Computed values

AgNiAu2 [Pmm2] (at 16 GPa) was studied in LDA, where its calculated bandgap energy equals 0.0 eV.
Within SevenNet-0 (machine-learned potential), ZnSiO3 [Ibam] (started as C2/c) is found to have a Debye temperature (elastic) of 410.6 K.
Pb2CrTaO6 [Fm-3m] was studied in PBE+U, where its total magnetic moment per atom equals 0.0 μB/atom.
MoWSe4 [P-3m1] (+1.2% uniaxial strain along [11-20]) was studied in PBE+D3(BJ) (remark: doubtful), where its electron effective mass equals 0.54 mₑ.